Calculated properties

Task: estimate the r2SCAN meta-GGA result for the (001) Ti3MoIr surface [Cmcm] (6.6 Å thick layer).
Answer: mean distance to the nearest neighbour 2.598 Å, distance between the film's outermost nuclei 4.366 Å and shortest distance between two atoms 2.559 Å

Task: estimate the r2SCAN meta-GGA result for the neutral Vac_Al defect (site 6 of 6) in Al3NP2 [P3m1] (48 atoms per supercell, pure elements as reference).
Answer: formation energy 5.3 eV

Task: estimate the r2SCAN meta-GGA result for the Fe_Al defect (site 1 of 2) in RhNiAl2 [P4/mmm] (substitution level 1/12).
Answer: lattice constant a 4.013 Å, lattice constant c 9.399 Å, mean distance from the doped site to its 14 nearest neighbours 2.716 Å and change in volume per atom -0.064 %

Q: What does optB86b-vdW give for the (11-20) CuAl3 surface [R-3m] (4.2 Å thick layer)?
A: The work function is 4.5 eV.

Task: estimate the HSE06 hybrid DFT result for the (11-20) Ni2SnSb surface [P-6m2] (7.8 Å thick layer).
Answer: density of states within about 0.2 eV of the Fermi level 0.565 states/eV per atom

Q: What does DFT (PBEsol) give for a neutral N vacancy (site 4 of 5) in Ga8N7P [Cm] (32-atom cell, from the pure elements)?
A: The formation energy is 2.7 eV.

Q: What does optB88-vdW give for the (001) HfGaAl surface [P4/nmm] (7.0 Å thick layer)?
A: The work function is 4.3 eV.

Task: estimate the vdW-DF-C09 result for the Rb_Ba defect (12-fold site) in Ba2CaAu [R3m] (25% Rb-doped).
Answer: density of states within about 0.4 eV of the Fermi level 0.777 states/eV per atom

Q: What does r2SCAN meta-GGA give for a film with its surfaces parallel to the (100) planes of ordered Hf0.5Ti0.5C (slab thickness ca. 10 Å, Miller indices {110} in the underlying cubic lattice, Nb substitution at the outermost Ti positions)?
A: The work function is 3.8 eV.

Task: estimate the r2SCAN+SOC result for the (10-11) Sr3Bi2 surface [R-3c] (10.4 Å thick layer) (remark: doubtful: it includes the strain energy of another functional's geometry).
Answer: surface energy 0.5 J/m2

Task: estimate the r2SCAN+D3(BJ)-ATM result for the (010) Mo6Ag surface [Fmmm] (8.8 Å thick layer).
Answer: density of states within about 0.2 eV of the Fermi level 0.853 states/eV per atom

Q: What does r2SCAN meta-GGA give for the neutral Va_Nb defect in NbVRu2 [P4/mmm] (supercell of 32 atoms)?
A: The mean outward shift of the defect site's first shell of neighbours is -0.117 Å and the largest shift of a host atom is 0.460 Å.

Task: estimate the DFT (PBEsol) result for the (010) YAsS surface [Pnma] (7.5 Å thick layer).
Answer: surface energy 1.0 J/m2

Q: What does r2SCAN+D3(BJ)-ATM give for the (11-20) MgCd2Zn2Se5 surface [R3m] (4.1 Å thick layer)?
A: The electron affinity is 3.4 eV.

Task: estimate the DFT (PBEsol) result for LaScCuNi3 [P3m1].
Answer: formation energy -0.3 eV/atom

Task: estimate the MACE-MPA-0 (machine-learned potential) result for the neutral C_i defect in ZrRh6Ge4 [P-6m2] (33 atoms per supercell, pure elements as reference).
Answer: formation energy 1.4 eV